First-principles data

We ran a learned potential, on a structure that the potential relaxed and DFT didn't on ScGeAsO6 (P312) and found that its volume by a learned potential, on a structure that it relaxed and DFT didn't is 10.08 Å³ per atom, its formation energy by a learned potential, on a structure that it relaxed and DFT didn't is -2.397 eV per atom and its energy above rivals by a learned potential, on a structure that it relaxed and DFT didn't is 20 meV per atom.
When Sm₃S₂F₅ (No. 44) is calculated with a learned potential, on a structure that the potential relaxed and DFT didn't, the volume by a learned potential, on a structure that it relaxed and DFT didn't is 15.69 Å³ per atom, the formation energy by a learned potential, on a structure that it relaxed and DFT didn't is -3.625 eV per atom and the energy above rivals by a learned potential, on a structure that it relaxed and DFT didn't is 128 meV per atom.